According to transition-state theory on PBEsol with r2SCAN+rVV10's prefactor, an isolated Al adatom at the B-type step (triangular microfacet) on Cu(111) (remark: the same calculation in r2SCAN+rVV10 missed its lab check on barriers; the adatom is metastable, as it's lower once it enters or rearranges the surface; the prefactor is assumed, and may be tenfold off; only a scale, as the barrier is under 3 kT) has a rate constant k(25 °C) per path for descent of the step by the exchange mechanism of 2.1e+11 s⁻¹, a rate constant k(100 °C) per path for descent of the step by the exchange mechanism of 3.5e+11 s⁻¹, a rate constant k(250 °C) per path for descent of the step by the exchange mechanism of 6.2e+11 s⁻¹ and a rate constant k(400 °C) per path for descent of the step by the exchange mechanism of 8.6e+11 s⁻¹.
At the transition-state theory on PBEsol level, one adsorbed Rh atom at an A-type step (square microfacet) of Rh(111) with an alternating Rh–W step edge (remark: the same calculation in r2SCAN+rVV10 missed its lab check on barriers; the added element's arrangement is assumed; the prefactor is assumed, and may be tenfold off) shows a rate constant k(25 °C) per path for descent of the step by the exchange mechanism of 93000 s⁻¹, a rate constant k(100 °C) per path for descent of the step by the exchange mechanism of 2.8e+06 s⁻¹, a rate constant k(250 °C) per path for descent of the step by the exchange mechanism of 1.4e+08 s⁻¹ and a rate constant k(400 °C) per path for descent of the step by the exchange mechanism of 1.2e+09 s⁻¹.
At the transition-state theory on RPBE with r2SCAN+rVV10's prefactor level, an isolated Mo adatom at an Al-alloyed close-packed step edge on Mo(110) (Al in alternate edge sites) (remark: the same calculation in r2SCAN+rVV10 missed its lab check on barriers; the adatom is metastable, as it's lower once it enters or rearranges the surface; the added element's arrangement is assumed; the prefactor is assumed, and may be tenfold off) shows a rate constant k(25 °C) per path for descent of the step by the exchange mechanism of 17 s⁻¹, a rate constant k(100 °C) per path for descent of the step by the exchange mechanism of 2800 s⁻¹, a rate constant k(250 °C) per path for descent of the step by the exchange mechanism of 960000 s⁻¹ and a rate constant k(400 °C) per path for descent of the step by the exchange mechanism of 2.4e+07 s⁻¹.
At the transition-state theory on PBEsol with r2SCAN+rVV10's prefactor level, one adsorbed Ir atom at an A-type step (square microfacet) of Ir(111) with an alternating Ir–Al step edge (remark: the same calculation in r2SCAN+rVV10 missed its lab check on barriers; the adatom is metastable, as it's lower once it enters or rearranges the surface; the added element's arrangement is assumed; the prefactor is assumed, and may be tenfold off) shows a rate constant k(25 °C) per path for descent of the step by the exchange mechanism of 6e+10 s⁻¹.
According to transition-state theory on RPBE with PBEsol's prefactor, a single Ru adatom at a B step (with a triangular microfacet), with Si in every third site of its edge, of Ru(0001) (remark: the same calculation in r2SCAN+rVV10 missed its lab check on barriers; functionals disagree on its spin; the added element's arrangement is assumed; the prefactor is assumed, and may be tenfold off) has a rate constant k(25 °C) per path for descent of the step by the exchange mechanism of 1e+08 s⁻¹, a rate constant k(100 °C) per path for descent of the step by the exchange mechanism of 8.2e+08 s⁻¹, a rate constant k(250 °C) per path for descent of the step by the exchange mechanism of 9e+09 s⁻¹ and a rate constant k(400 °C) per path for descent of the step by the exchange mechanism of 3.4e+10 s⁻¹.
At the transition-state theory on PBEsol with r2SCAN+rVV10's prefactor level, a lone Ag adatom at an A-type step edge on the Ag(111) surface (remark: the same calculation in r2SCAN+rVV10 missed its lab check on barriers; the prefactor is assumed, and may be tenfold off) shows a rate constant k(25 °C) per path for descent of the step by the exchange mechanism of 230000 s⁻¹, a rate constant k(100 °C) per path for descent of the step by the exchange mechanism of 5.3e+06 s⁻¹, a rate constant k(250 °C) per path for descent of the step by the exchange mechanism of 1.9e+08 s⁻¹ and a rate constant k(400 °C) per path for descent of the step by the exchange mechanism of 1.3e+09 s⁻¹.